According to GGA-PBE, the (10$\bar{1}$1) facet of Fe$_{3}$Ni$_{2}$ [R$\bar{3}$m] (9.9 Å film) has a work function φ of 4.53 eV.
At the GGA-PBE level, the (100) surface of CoNi2Si6 [Immm] (3.8 Å film) shows a work function φ of 4.63 eV.